{"formula": "clean TiN(100) surface", "case": "surface Ti atom (bonded to 5 N, and to F of the adsorbate; level with the adsorbate-free surface's top heavy atom; one of 4 alike) beside intact adsorbed TiF4, adsorbed at an areal density of 0.86/nm²", "xc": "r2SCAN+rVV10", "distance from Ti to its nearest bonded N neighbour [Å]": 2.04, "largest bond length d(Ti–N) [Å]": 2.20, "length of the Ti-F bond to the adsorbed species [Å]": 2.11}